Calculated properties

a free-standing (111) film of 4 cation layers cut from cubic (Fm-3m) HfO2 (bare, held to its symmetry) was studied in r2SCAN+rVV10 (remark: not checked against measurements; keeps its phase only while its symmetry is held), where its ⟨dM–O⟩ for surface μ_3-O equals 2.20 Å, its average q_Bader of surface O bound to 3 cations equals -1.35 e, its ⟨dM–O⟩ for surface μ_4-O equals 2.17 Å and its average q_Bader of surface O bound to 4 cations equals -1.35 e.

Within ωB97M-V//ωB97X-D3(BJ), the reaction MoCl2Br⁺(g) → MoClBr⁺(g) + Cl(g) (remark: not checked against measurements) is found to have a ΔE_diss(0 K) of 3.52 eV.

Within DD-PBE0 on HSE06 geometries, C on Si's site next to O on N's site in beta-Si3N4 in P63/m (charge 0, spin 1/2, on the N site with 3 Si at a mean 1.73 Å, about Cs symmetry, nucleus: Si with 4 N at 1.72 to 1.77 Å, 2.79 Å from the atom with the most spin, mean of 2 alike) is found to have a Voronoi spin population of the atom of 0.013 electrons.

the gas-phase dissociative electron attachment e⁻ + Ti(OMe)3 → Ti(OMe)2⁻ + OCH3 was studied in ωB97M-V//ωB97X-D3(BJ) (remark: not checked against measurements), where its 0 K thermochemical limit for the reaction equals 3.96 eV.

Within RPBE//rev-vdW-DF2, SiBr2Cl* → SiBr2* + Cl* on C49 TiSi2(021) (Si-terminated, a < c < b setting) (remark: not checked against measurements) is found to have an energy change of the surface reaction, each species adsorbed on its own of -0.54 eV.

The N interstitial (N_{i}) in C in Fd-3m, no. 227 (in the q = +1 charge state) was studied in PBEsol (partly with r2SCAN force constants) + T-matrix (remark: not checked against measurements; from a small supercell, whose images affect the defect strongly; the force constants are rough), where its resonance frequency for phonon scattering equals 8.9 THz.

Within LAK on r2SCAN geometries, an O atom (bonded to 4 In; to 3 In without the defect; 3.55 Å from the defect) at an O vacancy holding one H (charge +1; as H on metal; the missing O was bonded to 3 In; nearest metals In at 2.1 Å, In at 2.3 Å, In at 2.4 Å, In at 2.9 Å and Zn at 3.2 Å) in amorphous oxide with a metal composition of In:Ga:Zn = 10:1:1 (remark: such values missed their lab check; a learned potential made the glass) is found to have a ¹⁷O quadrupolar coupling constant C_Q of 3.15 MHz.

Within HSE06 band edges on the r2SCAN+rVV10 line-up, (001)-oriented o-Hf0.5Zr0.5O2 (Pca2_1) between two shorted SrVO3(001) electrodes terminated by VO2 planes (8 cation planes thick, ordered alloy, cubic perovskite SrVO3 strained to fit the film, abrupt single-domain model, polarization counted from cubic fluorite) (remark: this method missed its lab check; the electrode is strained by up to 6.8%; an electrode reconstructed; sensitive to spin) is found to have an electron SBH at the interface on the tail side of the polarization vector of 3.08 eV, an n-type SBH (polarization into the interface) of 3.14 eV, a hole Schottky barrier height with polarization pointing away from the interface of 2.69 eV and a hole barrier height for polarization directed toward the interface of 2.63 eV.